Au3Ta (P4/mmm) by DFT-PBEsol → volume 17.0 Å³/atom
ZnMg3Te4 (P-43m), +4.5% biaxial strain in the (111) plane by DFT-PBEsol → static dielectric constant 9.6
rock-salt MgSe, +4.5% biaxial strain in the (110) plane by DFT-PBEsol (remark: without LO-TO splitting) → highest zone-center phonon frequency 172 cm-1
MoTiSiGe3 (C2), -2.25% biaxial strain in the (010) plane by DFT-r2SCAN → lattice constant a 4.734 Å, lattice constant b 8.817 Å, lattice constant c 4.846 Å, density 7.335 g/cm³, mean distance to the nearest neighbour 2.505 Å, shortest distance from Si to its first shell of neighbours 2.468 Å